First-principles data

compound, space group, functional, width of the hyperbolic region [eV], mean imaginary dielectric constant ε₂ due to interband transitions at wavelengths of 800 to 2500 nm
Y₂Pd₃AuAl₄, P4̄m2, r²SCAN, 0.00, 32
YNi₄Ga, Cmmm, r²SCAN, 0.00, 48
YbMgPd, Pnma, r²SCAN, 0.00, 49
MgIrIn, Fddd, r²SCAN, 0.00, 30
ZrNi₉Sb₂, P4/mmm, r²SCAN, 0.00, 46
LaNi₃In₆, Pmmn, r²SCAN, 0.00, 33
BaCa₂La, R3m, r²SCAN, 0.00, 31
MgInGa₂, Pmmn, r²SCAN, 0.00, 78
HfNi5P2, Immm, r²SCAN, 0.00, 35
Na2AsS2, C2/m, r²SCAN, 1.94, 0.26
Ti₂RuRh₉, P4/mmm, r²SCAN, 0.00, 73
Ca₄Pt₃, R3̄m, r²SCAN, 0.00, 30
Pd₈SbAs₂, C2/m, r²SCAN, 0.00, 38
Cu₅Au₂Si, I4/mmm, r²SCAN, 0.00, 29
PtAl3, Cmcm, r²SCAN, 0.00, 31
Sr₂MgPt₇P₃, I4̄m2, r²SCAN, 0.00, 42